Simulation summary

Within Meep, on r2SCAN+U with the gap of HSE06, Cu2V2O7 (copper(II) pyrovanadate) (space group P21/c, no. 14) (gap: HSE06, wavelength: 193, period: 100, width: 29, height: 150) is found to have a wire-grid polarizer extinction ratio at 193 nm of 57.9 dB and a transmission of the wire grid at 193 nm of 30 %.